Simulation summary

[r2SCAN-L] Fe2NiPb (F-43m, #216): formation energy = 0.3 eV/atom
[PBEsol] BaSrCdMoO6 (F-43m): lowest optical phonon at the zone centre (negative if imaginary) = -164.9 cm⁻¹, mean electronic relative permittivity = 5.163, long-wavelength refractive index (mean over directions) = 2.272, birefringence (extraordinary less ordinary index) = 0.000
[TASK] Sr3Y2Ag2O5Se2 (I4/mmm, #139): hole mass (harmonic mean over directions) = 1.083 m_e
[OFR2] NbNi2Zn (P4/mmm, #123): volume = 13 Å³/atom
[LDA] TaAu (P4/nmm, #129), superlattice period 2 + 2: formation energy = -0.1 eV/atom
[PBEsol] CaZn5O6 (P31m, #157) (remark: doubtful: two programs disagree under PBEsol): lattice thermal conductivity along the c axis at 300 K = 13.26 W/(m K)
[MACE-MPA-0 (machine-learned potential)] ordered InGa0.5Al0.5Sb0.5As2.5 (Cm, #8): highest zone-centre vibration of the computed cell = 334.7 cm⁻¹
[r2SCAN] ditantalum silicide (I4/mcm, #140) (remark: without LO-TO splitting): highest zone-center phonon frequency = 434 cm-1